formula, space group, case, theory, result
Ag2Al2SSe3, "C2, no. 5", -, HSE06, energy of formation -0.8 eV per atom
SnGaF5, "C2/c, no. 15", "point defect Tl_{Sn}, 1 in every 4 substituted", PBEsol, substitution energy 1.7 eV
Y2Sc4Ge3O2, "I4/mmm, no. 139", "neutral point defect H_{i}, 33-atom supercell, referenced to the pure elements", PBEsol, defect formation energy -0.6 eV
HfZr3STe7, P3m1, -, HSE06+D3(BJ), density of states within about 0.4 eV of the Fermi level 0.145 states/eV per atom